Computed values

Q: What does GGA-PBEsol give for Rh6Zn5B [Immm]?
A: The density of states within about 0.4 eV of the Fermi energy is 0.710 states/eV per atom.

Q: What does GGA-PBEsol give for MgZr3Ni8 [Cm] (remark: doubtful: it relaxed to a cell whose proportions differ from the given one's by over 8%)?
A: The density of states within about 0.4 eV of the Fermi energy is 0.789 states/eV per atom.

Q: What does rMS-RPBEl give for SrAuN [P4/nmm]?
A: The density of states within about 0.4 eV of the Fermi energy is 0.622 states/eV per atom.

Task: estimate the optPBE-vdW result for Hg_{Ag} in AgCu2AuSn2 [C2/c] (1 in 6).
Answer: density of states within about 0.4 eV of the Fermi energy 0.332 states/eV per atom

Task: estimate the HSE result for Y4CoPd [C2/c].
Answer: density of states within about 0.4 eV of the Fermi energy 0.830 states/eV per atom

Task: estimate the HISS result for V_{Co} (q = 0) in Ru2CoPtAl4 [Cmmm] (32-atom cell).
Answer: density of states within about 0.4 eV of the Fermi energy 0.211 states/eV per atom, spin polarization around the Fermi energy -2.91 %, total magnetic moment per cell 3.439 μ_B and largest local spin magnetic moment μ_spin 1.627 μ_B

Task: estimate the GGA-PBEsol result for Ni_{Si} (site 2 of 3) in WGeSi [Fmm2] (1 in 12) (remark: doubtful: it relaxed to a cell whose proportions differ from the given one's by over 8%).
Answer: density of states within about 0.4 eV of the Fermi energy 0.317 states/eV per atom

Task: estimate the HISS result for Sb_{Ge} in Sn2GeSi2 [C2/m] (1 in 6) (remark: doubtful).
Answer: density of states within about 0.4 eV of the Fermi energy 0.247 states/eV per atom